Li3SbS4 (I4/mmm) | GGA-PBEsol | formation energy per atom -0.76 eV/atom